DFT results

crystal; space group; theory; crystallographic density Dx [g/cm3]; average nearest-neighbour interatomic distance [Å]; unit cell dimension a [Å]; lattice parameter b [Å]; unit cell dimension c [Å]; average distance from the Li site to its 12 nearest neighbors [Å]
Mn4Pt2LiCu; C222; r²SCAN; 10.14; 2.662; 5.331; 7.838; 5.334; 2.703